Simulation summary

According to DFT-PBE, PbFCl-type CaClF has a calculated smallest direct gap of 5.639 eV.

According to DFT (LDA), Hf2Nb2CN3 [Pm] has a density of states within about 0.2 eV of the Fermi level of 0.278 states/eV per atom.

At the MACE-MPA-0 (machine-learned potential) level, tetragonal Co2HfSi2 [I4/mmm] ((001)-plane biaxial strain: -4.5%, cell clamped out of plane) shows an energy relative to the unstrained cell of 76.12 meV/atom and a mean in-plane stress, positive in tension of -21.55 GPa.

According to SevenNet-0 (machine-learned potential), orthorhombic Cl4MgSr [Cmc2_1] has a formation energy of -2.2 eV per atom.